Computed values

According to HSE06, SnPb2TeO4Br2 (space group Amm2) (ε_biax = -2.4% in the (100) plane) has a longest Te bond length in the first coordination shell of 1.991 angstrom and a perpendicular strain ε_⊥ along the (100) normal of 0.978 %.
At the r2SCAN level, CdHg4Se3STe (space group C2221) (ε_biax = -2% in the (010) plane) shows a longest Te bond length in the first coordination shell of 2.806 angstrom and a perpendicular strain ε_⊥ along the (010) normal of 2.983 %.
According to HSE06, Rb4TeSSe4 (space group Cm) (+1.6% biaxial strain in the (100) plane) has a longest Te bond length in the first coordination shell of 2.541 angstrom.
According to r²SCAN+D3(BJ), Te2O3F2 (space group P-1) (uniaxial strain ∥ [100]: +2.4%) has a longest Te bond length in the first coordination shell of 2.485 angstrom and an average lateral strain of -0.612 %.
According to HSE06, Cu2HgSiS2TeSe (space group P1) (-4.5% biaxial strain in the (001) plane) has a longest Te bond length in the first coordination shell of 2.705 angstrom and a perpendicular strain ε_⊥ along the (001) normal of 5.512 %.
According to r2SCAN, Cu3AgPb2Te6 (space group P1) has a longest Te bond length in the first coordination shell of 2.978 angstrom.
At the r²SCAN+D3(BJ) level, PtTa2Te6 (space group C2/m) (pressure: 1 GPa) shows a longest Te bond length in the first coordination shell of 2.864 angstrom and a relative volume variation of -2.399 %.
According to r²SCAN+rVV10, Mo3WTe8 (space group Imm2) has a longest Te bond length in the first coordination shell of 2.726 angstrom.